Compound & Space group & Functional & Polycrystalline transverse sound velocity [km s⁻¹] & Debye temperature from elastic constants [K] \\
\hline
rhombohedral intermetallic CsRb₃Au₇Sn₂ & R3m & PET-OMat-S (machine-learned potential) & 1.129 & 119.1 \\
trigonal Cd₆SSe₂Te₃ & P31m & PET-OMat-S (machine-learned potential) & 1.598 & 167.8 \\
cubic aluminum indium arsenide (Al₃InAs₄) & P4̄3m & PET-OMAD-S (machine-learned potential) & 2.736 & 314.3 \\
monoclinic intermetallic AuCoNi₂Sn₄ & P2/m & PET-OMat-S (machine-learned potential) & 1.974 & 248.3 \\
monoclinic Ge₂S₆Si & C2 & PET-OMAD-S+D3(BJ) (machine-learned potential) & 2.665 & 319.9 \\
monoclinic BrCl₁₁Cs₄Pb₄ & Pm & PET-OMAD-S+D3(BJ) (machine-learned potential) & 1.377 & 146.0 \\
monoclinic Al₃AsBi₃In₃P₂ & Cm & PET-OMat-S+D3(BJ) (machine-learned potential) & 2.088 & 225.2 \\
cubic intermetallic CuPt₃Al₁₂ & Im3̄m & PET-OMat-S (machine-learned potential) & 1.928 & 263.3 \\